ZrSiO4 in I41/amd, Ag on Zr's site; r²SCAN (remark: this charge state isn't settled); nearest-neighbour Ag–O distance, charge state -2: 2.18 Å; silver displacement from the lattice site in the -2 charge state: 0.00 Å; nearest-neighbour Ag–O distance, charge state -3: 2.27 Å; silver displacement from the lattice site in the -3 charge state: 0.00 Å
trigonal YOF, Ag_Y defect; r²SCAN; nearest-neighbour Ag–O distance, charge state +2: 1.96 Å; silver displacement from the lattice site in the +2 charge state: 0.88 Å; nearest-neighbour Ag–O distance, charge state -4: 2.57 Å; silver displacement from the lattice site in the -4 charge state: 0.86 Å